crystal	space group	functional	remark	energy of mixing ΔE<sub>mix</sub> (reference states: LaCo<sub>2</sub>As<sub>2</sub> and LaCo<sub>2</sub>Sb<sub>2</sub>, both in space group I4/mmm) [meV/atom]
La<sub>2</sub>Co<sub>4</sub>Sb<sub>3</sub>As	Amm2	DFT-LDA	doubtful: it includes the strain energy of another functional's geometry	1.099